Ag4Cl3Br (I-42m), Se substituting for Cl (site 2 of 2), 1 in 12 by r2SCAN+D3(BJ)-ATM (remark: doubtful) → net spin magnetisation per cell 0.333 μ_B, maximum local spin moment 0.099 μ_B
AuNi5Te8 (I-4m2, No. 119) by r²SCAN → lattice parameter a 7.680 Å, lattice constant c 10.86 Å
ZrNb2Te6 (C2/m, No. 12), two-dimensional structure, 1 ML by rVV10 → density of states N(E) averaged over approximately EF ± 0.2 eV 0.648 states/eV per atom
TiNbAl2 (P4/mmm, No. 123), neutral Ti-on-Al antisite defect (TiAl), relative to the pure elements, supercell of 32 atoms by r²SCAN → defect formation energy 0.9 eV
K8Na3LiP4 (Imm2) by PBEsol → formation energy per atom -0.3 eV atom⁻¹
Hf3Zr2Ge3 (P63/mcm), As substituting for Ge, 1 in 12 by r2SCAN+SOC (remark: doubtful: it includes the strain energy of another functional's geometry) → substitution energy -0.5 eV
Hf2TaSSe5 (P3m1), neutral S-on-Se antisite (site 5 of 5), 36-atom cell by rVV10 → density of states N(E) averaged over approximately EF ± 0.4 eV 0.290 states/eV per atom
MgHgZn2TeSe3 (Cm, No. 8) by HSE06 → mixing enthalpy with respect to I-42m MgHgZn2Se4 and I-42m MgHgZn2Te4 10.11 meV/atom
CdIn2Se4 (cadmium indium selenide) (I-42m, No. 121), neutral In vacancy defect (VIn) (site 2 of 2), simulation box of 28 atoms by HISS → calculated widest band gap in the vicinity of the Fermi level 1.080 eV, calculated electronic gap between occupied and empty levels 0.264 eV, net spin magnetisation per cell 1 μ_B, maximum local spin moment 0.569 μ_B; vs experiment: undoped CdIn2Se4 (α, P-42m): band gap = 1.55 eV (indirect, photoconductivity)
KIrF6 (potassium hexafluoroiridate(V)) (R-3m, No. 166), (11-20) surface, film thickness 3.8 Å by HISS → maximum local spin moment 1.192 μ_B
TaSn3SSe7 (Pm) by r2SCAN+D3(BJ) → density of states N(E) averaged over approximately EF ± 0.4 eV 0.185 states/eV per atom
(100)-oriented Rb2MgHF3 surface (Immm, No. 71), film thickness 6.1 Å by LDA → calculated Eg 3.6 eV
SnAsTe3, two-dimensional structure by LDA → density of states N(E) averaged over approximately EF ± 0.4 eV 0.453 states/eV per atom
Ni2SeS3, two-dimensional structure by PBEsol → IP 5.5 eV
Sc8AgAu3Hg2Al2 (Cm, No. 8) by r²SCAN → formation energy per atom -0.6 eV atom⁻¹
Pd4CuIn (C2/m), (100) surface, 12.5 Å film by PBEsol → surface energy per unit area 1.8 J/m²
Sn2Se3 (tin sesquiselenide) (R-3c, No. 167), (10-11) surface, film thickness 5.8 Å by r²SCAN (remark: doubtful: it includes the strain energy of another functional's geometry) → surface energy per unit area 0.2 J/m²
Mg2SiO4 (P-3m1) by HSEsol → calculated widest band gap in the vicinity of the Fermi level 6.558 eV, calculated electronic gap between occupied and empty levels 6.558 eV; vs experiment: Mg2SiO4 (forsterite, olivine, Pnma): band gap = 8.8 eV (approximate)
(110)-oriented RuPtNi2Al2 surface (P4mm, No. 99), film thickness 9.9 Å by r2SCAN+rVV10 → work function Φ 5.0 eV
MoSi3C4 (Pmm2, No. 25) by PBEsol → formation energy per atom 0.1 eV atom⁻¹
(110)-oriented GaSn2Sb surface (I-42d, No. 122), film thickness 6.7 Å by MS-B86bl → density of states N(E) averaged over approximately EF ± 0.2 eV 0.254 states/eV per atom
Ra2MnF6 (P-3m1, No. 164), neutral H at an interstitial site (H_i), simulation box of 27 atoms by LAK → net spin magnetisation per cell 16 μ_B, maximum local spin moment 4.591 μ_B
Y2CuAl3 (Cm) by PBEsol → Debye temperature (elastic) 421.0 K
Au2Cu2SnBi (I4mm, No. 107) by MACE-MPA-0 (machine-learned potential) → mean atomic volume 20 Å³/atom
WC-type niobium nitride, Ni at the Nb position (NiNb), site fraction 1/18 by HSE06 (remark: doubtful: it includes the strain energy of another functional's geometry) → substitution energy 4.0 eV
Hf2Ti2Se7Te (Pm), sheet, 1 layer by SCAN+rVV10 (remark: doubtful: it includes the strain energy of another functional's geometry) → formation energy per atom -1.2 eV atom⁻¹
HfRh2Al5 (I4/mmm), neutral Rh vacancy, 40-atom cell by OFR2 → density of states N(E) averaged over approximately EF ± 0.4 eV 0.373 states/eV per atom
(100)-oriented Co3Ag2Al surface (C2/m, No. 12), film thickness 8.1 Å by SOGGA → work function Φ 4.3 eV
Ra2TeF2 (I4/mmm, No. 139), Sb at the Te position (SbTe), site fraction 1/5 by BEEF-vdW (remark: doubtful: differences from other cells or methods may come from unequal k-meshes, smearings or other settings) → maximum local spin moment 0.223 μ_B
(001)-oriented MnAl2Ge surface (Cmcm, No. 63), film thickness 7.9 Å by PBEsol → net spin moment 0.1 μ_B/atom
(001)-oriented MgRh2Si surface (Cmcm, No. 63), film thickness 17.5 Å by HSE06 → calculated Eg 0.0 eV
Ba2AgB2O6 (C2/m, No. 12), neutral Ag vacancy defect (VAg), simulation box of 66 atoms by r²SCAN → density of states N(E) averaged over approximately EF ± 0.4 eV 0.107 states/eV per atom